DFT results

[r²SCAN] an O vacancy with added N near the interface of amorphous HfO2 on amorphous InGa3Zn2O8, 1.0 Å into the amorphous HfO2 from interface 1 (remark: one site in one model; a metastable level in HSE06; the defect moves or rebonds away from this site; includes a wider rearrangement of the stack; the same calculation in HSE06 missed its lab check): (+2/+1) charge transition level above the a-InGa3Zn2O8 VBM = 1.48 eV